First-principles data

With HSE06, we obtain for cobalt at the copper position in CuNaS3Zr in #63 (1 in 6) a lattice constant a of 3.701 Å, a lattice constant b of 13.08 Å, a lattice constant c of 9.773 Å, a mean distance from the doped site to its 4 nearest neighbours of 2.301 Å and a change in volume per atom of 0.030 %.